Computed values

Crystal  Case  Theory  Remark  Shortest edge of the pseudocubic cell [Å]  Middle edge of the pseudocubic cell [Å]  Longest edge of the pseudocubic cell [Å]
Pbca-Hf₀.₅Zr₀.₅O₂ (antipolar orthorhombic polymorph)  epitaxially strained to the (011) plane of the polar phase at -1% biaxial strain, in its own lowest-energy orientation, single Hf₁₆Zr₁₆O₆₄ SQS  r2SCAN meta-GGA  not checked against measurements  5.026  5.075  5.214
polar orthorhombic (Pca21) Hf0.5Zr0.5O2 with Sr on 3.12% of the cation sites and compensating vacancies on 1.56% of the O sites  clamped to the polar phase's (111) plane at +3% biaxial strain, in its own lowest orientation, one quasi-random Zr16Hf15SrO63 cell  DFT (PBEsol)  not checked against measurements  5.106  5.126  5.315
orthorhombic antipolar Hf₀.₇₅Zr₀.₂₅O₂ (space group No. 61, Pbca) containing magnesium on 6.25% of its cation sites and charge-balancing oxygen vacancies on 3.12% of its O sites  zero pressure, one Hf₂₃Zr₇Mg₂O₆₂ SQS  r2SCAN+rVV10  not checked against measurements  5.004  5.080  5.190
polar orthorhombic (Pca21) Hf₀.₅Zr₀.₅O₂ with Ba on 3.12% of the cation sites and compensating vacancies on 1.56% of the O sites  epitaxially strained to the (001) plane of the polar phase at -1% biaxial strain, in its own lowest-energy orientation, single Zr₁₆Hf₁₅BaO₆₃ SQS  r2SCAN+rVV10  not checked against measurements  4.992  5.123  5.219
orthorhombic antipolar ZrO₂ (space group No. 61, Pbca) containing lanthanum on 6.25% of its cation sites and charge-balancing oxygen vacancies on 1.56% of its O sites  epitaxially strained to the (001) plane of the polar phase at -3% biaxial strain, in its own lowest-energy orientation, single Zr₃₀La₂O₆₃ SQS  DFT (PBEsol)  not checked against measurements  4.924  5.126  5.326
orthorhombic antipolar Hf₀.₅Zr₀.₅O₂ (space group No. 61, Pbca) containing gallium on 12.5% of its cation sites and charge-balancing oxygen vacancies on 3.12% of its O sites  epitaxially strained to the (001) plane of the polar phase at 0% biaxial strain, in its own lowest-energy orientation, single Hf₁₄Zr₁₄Ga₄O₆₂ SQS  DFT-LDA  not checked against measurements  4.975  4.978  5.192
polar orthorhombic (Pca21) Hf₀.₅Zr₀.₅O₂ with Lu on 6.25% of the cation sites and compensating vacancies on 1.56% of the O sites  epitaxially strained to the (001) plane of the polar phase at -2% biaxial strain, in its own lowest-energy orientation, single Hf₁₅Zr₁₅Lu₂O₆₃ SQS  DFT (PBEsol)  not checked against measurements  4.944  5.143  5.271
non-polar orthorhombic (Pbcn) HfO2 with La on 12.5% of the cation sites and compensating vacancies on 3.12% of the O sites, with the dopants filling adjacent cation planes in turn, normal to the polar phase's c axis  Hf₂₈La₄O₆₂ periodic cell, no epitaxial constraint, relaxed lattice  r2SCAN meta-GGA  not checked against measurements  5.004  5.255  5.690
polar orthorhombic (Pca21) ZrO₂ with Ga on 6.25% of the cation sites and compensating vacancies on 1.56% of the O sites  epitaxially strained to the (001) plane of the polar phase at -1% biaxial strain, in its own lowest-energy orientation, single Zr₃₀Ga₂O₆₃ SQS  DFT-LDA  not checked against measurements  4.957  5.062  5.145
antipolar orthorhombic (Pbca) Hf0.5Zr0.5O2 with S on 1.56% of the anion sites  stress-free, one quasi-random Hf16Zr16O63S cell  DFT (PBEsol)  not checked against measurements  5.025  5.067  5.251
orthorhombic antipolar ZrO₂ (space group No. 61, Pbca) containing barium on 6.25% of its cation sites and charge-balancing oxygen vacancies on 3.12% of its O sites  epitaxially strained to the (001) plane of the polar phase at +2% biaxial strain, in its own lowest-energy orientation, single Zr₃₀Ba₂O₆₂ SQS  DFT (PBEsol)  not checked against measurements  4.969  5.150  5.405